Computed values

When hexagonal MgZr₅In₃ in No. 193 is calculated with r²SCAN, the r2SCAN pairing gap variation over the Fermi surface, with spin-orbit correction if any is 75 %, the clean-limit λL (r2SCAN, SOC-corrected where applicable) is 75 nm, the clean-limit coherence length (r2SCAN, with any SOC correction) is 254 nm, the r2SCAN λ⟨ω²⟩ with spin-orbit correction where applied is 130 meV², the logarithmic moment ω_log of the Eliashberg spectral function at the r2SCAN level, after any spin-orbit correction is 14.0 meV and the depairing critical current density in the clean limit is 7 MA/cm². When YZr2N3 in I4/mmm is calculated with r²SCAN, the r2SCAN pairing gap variation over the Fermi surface, with spin-orbit correction if any is 38 %, the clean-limit λL (r2SCAN, SOC-corrected where applicable) is 41 nm, the clean-limit coherence length (r2SCAN, with any SOC correction) is 85 nm, the r2SCAN λ⟨ω²⟩ with spin-orbit correction where applied is 961 meV², the logarithmic moment ω_log of the Eliashberg spectral function at the r2SCAN level, after any spin-orbit correction is 29.0 meV and the μ₀H_c(0 K) is 73 mT. When trigonal MgSc₂S₃ in No. 164 is calculated with r²SCAN, the r2SCAN pairing gap variation over the Fermi surface, with spin-orbit correction if any is 99 %, the clean-limit λL (r2SCAN, SOC-corrected where applicable) is 77 nm, the clean-limit coherence length (r2SCAN, with any SOC correction) is 137 nm, the r2SCAN λ⟨ω²⟩ with spin-orbit correction where applied is 268 meV², the logarithmic moment ω_log of the Eliashberg spectral function at the r2SCAN level, after any spin-orbit correction is 18.1 meV and the μ₀H_c(0 K) is 24 mT. When tetragonal LaRhGa₄Ge₂ in No. 123 is calculated with r²SCAN, the r2SCAN pairing gap variation over the Fermi surface, with spin-orbit correction if any is 23 %, the clean-limit λL (r2SCAN, SOC-corrected where applicable) is 68 nm, the clean-limit coherence length (r2SCAN, with any SOC correction) is 185 nm, the r2SCAN λ⟨ω²⟩ with spin-orbit correction where applied is 131 meV² and the logarithmic moment ω_log of the Eliashberg spectral function at the r2SCAN level, after any spin-orbit correction is 9.6 meV. We ran r²SCAN on monoclinic ZrNb₅C₆ in No. 12 and found that its r2SCAN pairing gap variation over the Fermi surface, with spin-orbit correction if any is 25 %, its clean-limit λL (r2SCAN, SOC-corrected where applicable) is 44 nm, its clean-limit coherence length (r2SCAN, with any SOC correction) is 42 nm, its r2SCAN λ⟨ω²⟩ with spin-orbit correction where applied is 1304 meV² and its logarithmic moment ω_log of the Eliashberg spectral function at the r2SCAN level, after any spin-orbit correction is 26.6 meV. We ran r²SCAN on orthorhombic Y₂ZnS in No. 63 and found that its r2SCAN pairing gap variation over the Fermi surface, with spin-orbit correction if any is 71 %, its clean-limit λL (r2SCAN, SOC-corrected where applicable) is 74 nm, its clean-limit coherence length (r2SCAN, with any SOC correction) is 357 nm, its r2SCAN λ⟨ω²⟩ with spin-orbit correction where applied is 113 meV² and its logarithmic moment ω_log of the Eliashberg spectral function at the r2SCAN level, after any spin-orbit correction is 12.2 meV. We ran r²SCAN on rhombohedral TmZrN₂ in No. 166 and found that its r2SCAN pairing gap variation over the Fermi surface, with spin-orbit correction if any is 37 %, its clean-limit λL (r2SCAN, SOC-corrected where applicable) is 38 nm, its clean-limit coherence length (r2SCAN, with any SOC correction) is 336 nm, its r2SCAN λ⟨ω²⟩ with spin-orbit correction where applied is 966 meV² and its ωln is 35.8 meV. When orthorhombic Y₅AsS₄ in No. 71 is calculated with r²SCAN, the r2SCAN pairing gap variation over the Fermi surface, with spin-orbit correction if any is 68 %, the clean-limit London penetration depth is 43 nm, the clean-limit coherence length (r2SCAN, with any SOC correction) is 360 nm, the r2SCAN λ⟨ω²⟩ with spin-orbit correction where applied is 196 meV² and the logarithmic moment ω_log of the Eliashberg spectral function at the r2SCAN level, after any spin-orbit correction is 15.3 meV. When orthorhombic Mg₂ScO₃ in No. 71 is calculated with r²SCAN, the r2SCAN pairing gap variation over the Fermi surface, with spin-orbit correction if any is 186 %, the clean-limit λL (r2SCAN, SOC-corrected where applicable) is 65 nm, the clean-limit coherence length (r2SCAN, with any SOC correction) is 1162 nm, the r2SCAN λ⟨ω²⟩ with spin-orbit correction where applied is 422 meV², the logarithmic moment ω_log of the Eliashberg spectral function at the r2SCAN level, after any spin-orbit correction is 25.0 meV and the depairing critical current density in the clean limit is 2.06 MA/cm². We ran r²SCAN on ZrNb2C3 in Immm and found that its r2SCAN pairing gap variation over the Fermi surface, with spin-orbit correction if any is 31 %, its clean-limit λL (r2SCAN, SOC-corrected where applicable) is 43 nm, its clean-limit coherence length (r2SCAN, with any SOC correction) is 62 nm, its r2SCAN λ⟨ω²⟩ with spin-orbit correction where applied is 1253 meV² and its logarithmic moment ω_log of the Eliashberg spectral function at the r2SCAN level, after any spin-orbit correction is 28.1 meV. When orthorhombic PrTiN₂ in No. 59 is calculated with r²SCAN, the r2SCAN pairing gap variation over the Fermi surface, with spin-orbit correction if any is 54 %, the clean-limit λL (r2SCAN, SOC-corrected where applicable) is 71 nm, the clean-limit coherence length (r2SCAN, with any SOC correction) is 26 nm, the r2SCAN λ⟨ω²⟩ with spin-orbit correction where applied is 1152 meV² and the ωln is 23.3 meV. We ran r²SCAN on rhombohedral Y₂SCl₂ in No. 166 and found that its r2SCAN pairing gap variation over the Fermi surface, with spin-orbit correction if any is 71 %, its clean-limit λL (r2SCAN, SOC-corrected where applicable) is 81 nm, its clean-limit coherence length (r2SCAN, with any SOC correction) is 115 nm, its r2SCAN λ⟨ω²⟩ with spin-orbit correction where applied is 169 meV² and its logarithmic moment ω_log of the Eliashberg spectral function at the r2SCAN level, after any spin-orbit correction is 11.3 meV. When ScGe2 in Cmcm is calculated with r²SCAN, the r2SCAN pairing gap variation over the Fermi surface, with spin-orbit correction if any is 43 %, the clean-limit λL (r2SCAN, SOC-corrected where applicable) is 43 nm, the ξ0 (clean limit) is 564 nm, the r2SCAN λ⟨ω²⟩ with spin-orbit correction where applied is 187 meV² and the logarithmic moment ω_log of the Eliashberg spectral function at the r2SCAN level, after any spin-orbit correction is 16.7 meV. We ran r²SCAN on tetragonal Mo₃B₂ in No. 127 and found that its r2SCAN pairing gap variation over the Fermi surface, with spin-orbit correction if any is 24 %, its clean-limit λL (r2SCAN, SOC-corrected where applicable) is 44 nm, its clean-limit coherence length (r2SCAN, with any SOC correction) is 71 nm, its r2SCAN λ⟨ω²⟩ with spin-orbit correction where applied is 727 meV² and its ωln is 26.5 meV. We ran r²SCAN on rhombohedral PrZrN₂ in No. 166 and found that its r2SCAN pairing gap variation over the Fermi surface, with spin-orbit correction if any is 39 %, its clean-limit λL (r2SCAN, SOC-corrected where applicable) is 43 nm, its clean-limit coherence length (r2SCAN, with any SOC correction) is 221 nm, its r2SCAN λ⟨ω²⟩ with spin-orbit correction where applied is 806 meV² and its ωln is 29.7 meV. When LaRuSi3 in I4mm is calculated with r²SCAN, the r2SCAN pairing gap variation over the Fermi surface, with spin-orbit correction if any is 45 %, the clean-limit λL (r2SCAN, SOC-corrected where applicable) is 56 nm, the clean-limit coherence length (r2SCAN, with any SOC correction) is 480 nm, the r2SCAN λ⟨ω²⟩ with spin-orbit correction where applied is 302 meV² and the logarithmic moment ω_log of the Eliashberg spectral function at the r2SCAN level, after any spin-orbit correction is 21.1 meV. When SmNi2As2 in P4/nmm is calculated with r²SCAN, the r2SCAN pairing gap variation over the Fermi surface, with spin-orbit correction if any is 151 %, the clean-limit λL (r2SCAN, SOC-corrected where applicable) is 60 nm, the clean-limit coherence length (r2SCAN, with any SOC correction) is 827 nm, the r2SCAN λ⟨ω²⟩ with spin-orbit correction where applied is 93 meV² and the ωln is 10.9 meV. We ran r²SCAN on tetragonal La₂ZnO₂ in No. 139 and found that its r2SCAN pairing gap variation over the Fermi surface, with spin-orbit correction if any is 62 %, its clean-limit λL (r2SCAN, SOC-corrected where applicable) is 75 nm, its clean-limit coherence length (r2SCAN, with any SOC correction) is 94 nm, its r2SCAN λ⟨ω²⟩ with spin-orbit correction where applied is 321 meV² and its logarithmic moment ω_log of the Eliashberg spectral function at the r2SCAN level, after any spin-orbit correction is 12.3 meV. We ran r²SCAN on ScPdGa in Pnma and found that its r2SCAN pairing gap variation over the Fermi surface, with spin-orbit correction if any is 57 %, its clean-limit λL (r2SCAN, SOC-corrected where applicable) is 54 nm, its clean-limit coherence length (r2SCAN, with any SOC correction) is 312 nm, its r2SCAN λ⟨ω²⟩ with spin-orbit correction where applied is 110 meV², its logarithmic moment ω_log of the Eliashberg spectral function at the r2SCAN level, after any spin-orbit correction is 8.2 meV and its depairing critical current density in the clean limit is 11 MA/cm². When orthorhombic Sc₅AsSe₄ in No. 71 is calculated with r²SCAN, the r2SCAN pairing gap variation over the Fermi surface, with spin-orbit correction if any is 64 %, the clean-limit λL (r2SCAN, SOC-corrected where applicable) is 48 nm, the clean-limit coherence length (r2SCAN, with any SOC correction) is 168 nm, the r2SCAN λ⟨ω²⟩ with spin-orbit correction where applied is 192 meV², the logarithmic moment ω_log of the Eliashberg spectral function at the r2SCAN level, after any spin-orbit correction is 15.4 meV and the depairing critical current density in the clean limit is 25.6 MA/cm². We ran r²SCAN on cubic ZrTi₃N₄ in No. 221 and found that its r2SCAN pairing gap variation over the Fermi surface, with spin-orbit correction if any is 31 %, its clean-limit London penetration depth is 36 nm, its clean-limit coherence length (r2SCAN, with any SOC correction) is 33 nm, its r2SCAN λ⟨ω²⟩ with spin-orbit correction where applied is 1154 meV² and its logarithmic moment ω_log of the Eliashberg spectral function at the r2SCAN level, after any spin-orbit correction is 27.4 meV. We ran r²SCAN on trigonal ZnAl₂ in No. 164 and found that its r2SCAN pairing gap variation over the Fermi surface, with spin-orbit correction if any is 28 %, its clean-limit λL (r2SCAN, SOC-corrected where applicable) is 21 nm, its clean-limit coherence length (r2SCAN, with any SOC correction) is 1465 nm, its r2SCAN λ⟨ω²⟩ with spin-orbit correction where applied is 308 meV² and its logarithmic moment ω_log of the Eliashberg spectral function at the r2SCAN level, after any spin-orbit correction is 20.0 meV. We ran r²SCAN on Sc2NiGaGe5 in Amm2 and found that its r2SCAN pairing gap variation over the Fermi surface, with spin-orbit correction if any is 50 %, its clean-limit London penetration depth is 54 nm, its clean-limit coherence length (r2SCAN, with any SOC correction) is 591 nm, its r2SCAN λ⟨ω²⟩ with spin-orbit correction where applied is 166 meV² and its logarithmic moment ω_log of the Eliashberg spectral function at the r2SCAN level, after any spin-orbit correction is 16.2 meV. When Sc4Se3S in Cmmm is calculated with r²SCAN, the r2SCAN pairing gap variation over the Fermi surface, with spin-orbit correction if any is 76 %, the clean-limit λL (r2SCAN, SOC-corrected where applicable) is 69 nm, the clean-limit coherence length (r2SCAN, with any SOC correction) is 205 nm, the r2SCAN λ⟨ω²⟩ with spin-orbit correction where applied is 191 meV², the logarithmic moment ω_log of the Eliashberg spectral function at the r2SCAN level, after any spin-orbit correction is 15.3 meV and the depairing critical current density in the clean limit is 10.4 MA/cm².